First-principles data

With transition-state theory on r2SCAN+rVV10 (no better than guessing on published processes), we obtain for the initial uptake of SiH2I2 after the inhibitor butanethiol (100 Pa; a full layer wherever it stays) on bare Cu(111) versus methylated amorphous SiO2 (a model of SiOCH), with 2.8 Si-CH3 and 1.4 OH per nm² (precursor at 10 Pa) (remark: this method missed its lab check on sticking probabilities; first steps on ideal surfaces, not a film's selectivity; one patch of a glass that a learned potential made; the limits are for a further step that takes 1 s or no time; the slab may have a lower form; this approach missed its lab check on selectivity) a lower limit of log10 of the uptake rate on Cu(111) over that on SiOCH (250 °C) of -13.7 and a upper limit of log10 of the uptake rate on Cu(111) over that on SiOCH (250 °C) of -11.0.